DFT results

Q: What does HSE06 hybrid DFT give for orthorhombic GaSc2AlN4 (gallium scandium aluminum nitride) in No. 47?
A: The calculated lowest direct band-gap energy E_dir is 1.961 eV, the harmonic average of the effective mass of holes over crystal directions is 0.333 m₀, the polycrystalline shear modulus in the Voigt-Reuss-Hill approximation is 167.6 GPa, the isotropic Young's modulus in the Voigt–Reuss–Hill (VRH) scheme is 404.0 GPa, the Poisson's ratio (Voigt–Reuss–Hill average) is 0.205 and the vL (polycrystal) is 9.561 km s⁻¹.